PET-OMAD-S (machine-learned potential) gives SnCaSr in F$\bar{4}$3m, No. 216 a lowest zone-center optical phonon frequency (negative if imaginary) of 119.3 cm-1.
mBEEF gives Ti$_{3}$Co$_{2}$Ge$_{4}$ in C2/m, No. 12 a density of states within about 0.4 eV of the Fermi energy of 0.651 states/eV per atom.
DFT (r2SCAN) gives the (100) surface of KLiZnTe2 in I-4m2 (17.3 Å film) a calculated lowest direct band-gap energy E$_{dir}$ of 1.710 eV.
hybrid DFT (HSE06) gives the (0 1 0) surface of calcium orthosilicate in C2/c, No. 15 (11.0 Å thick layer) an E$_{vac}$ − E$_{CBM}$ of 2.25 eV.
hybrid DFT (HSE06) predicts that the (11$\bar{2}$0) surface of ZnCdSe$_{2}$ in R3m, No. 160 (4.1 Å thick layer) has an ionisation energy of 6.41 eV.
PBEsol+D3 predicts that the (1 0 0) surface of InCd$_{2}$CuS$_{4}$ in I$\bar{4}$2m, No. 121 (8.5 Å thick layer) has a calculated lowest direct band-gap energy E$_{dir}$ of 1.157 eV.
DFT-LDA predicts that the (1 1 0) surface of GaPdY$_{2}$ in Fm$\bar{3}$m, No. 225 (5.0 Å thick layer) has a surface energy σ of 1.15 J m⁻².
hybrid DFT (HSE06) predicts that the (0 0 1) surface of TiHf$_{2}$C$_{2}$ in C2/m, No. 12 (17.6 Å thick layer) has a calculated bandgap energy of 0.00 eV.